Simulation summary

BaPd<sub>2</sub>Si<sub>2</sub> (space group P4/nmm, No. 129) by MACE-MPA-0 (machine-learned potential) → mean atomic volume 21.3 A^3/atom
Cu<sub>5</sub>SnGe (space group P4/mmm, No. 123) by r2SCAN meta-GGA → calculated band-gap energy 0.00 eV
TiSTe (space group P3m1) by rev-vdW-DF2 → electronic density of states near the Fermi level (within about 0.2 eV) 0.471 states/eV per atom
YAlO<sub>2</sub>S (space group P4mm, No. 99), -2.4% (001) biaxial strain by DFT-LDA → energy relative to the unstrained structure 17.89 meV per atom, average of the two in-plane principal stresses (tension taken as positive) -8.757 GPa
Ba<sub>2</sub>N<sub>6</sub>IBr (space group Pm, No. 6) by DFT (PBEsol) → E<sub>f</sub> -0.88 eV/atom
elpasolite Cs<sub>2</sub>NaYbCl<sub>6</sub>, -2.4% (001) biaxial strain by PET-OMat-S (machine-learned potential) → mean atomic volume 30.7 A^3/atom
CrIr<sub>2</sub>Ge (space group Fm-3m, No. 225) by LDA (VWN) → magnetic moment per atom 0.98 Bohr magnetons per atom
SrCaFeGeO6 (space group P4/nmm) by DFT (PBEsol) → electronic density of states near the Fermi level (within about 0.4 eV) 0.231 states/eV per atom, energy difference ΔE with respect to the F-43m ordered configuration -30.44 meV per atom
NaHoO<sub>2</sub> (space group R-3m, No. 166) by rVV10+U → magnetic moment per atom 1.00 Bohr magnetons per atom
Ti<sub>3</sub>TaZn<sub>2</sub>C<sub>2</sub> (space group P3m1, No. 156) by r2SCAN meta-GGA → E<sub>f</sub> -0.62 eV/atom
Ca<sub>2</sub>PbO<sub>4</sub> (space group I4/mmm, No. 139) by SevenNet-l3i5 (machine-learned potential) (remark: without LO-TO splitting) → maximum zone-center phonon frequency (no LO-TO splitting) 588 cm-1
PuSn (space group Fm-3m, No. 225) by DFT (PBEsol) (remark: not the ground state) → electronic density of states near the Fermi level (within about 0.2 eV) 4.938 states/eV per atom, average Fermi velocity 1.088 10⁵ m/s, DOS spin polarization near E<sub>F</sub> 72.00 %, C11 161.6 GPa, C12 5.80 GPa, C44 -9.68 GPa